First-principles data

DFT-PBE predicts that MnFe (P4/mmm) (remark: doubtful) has a V/N of 10.5 Å³/atom. DFT-PBE gives cubic Al3GaN4 (#215) a V/N of 10.9 Å³/atom.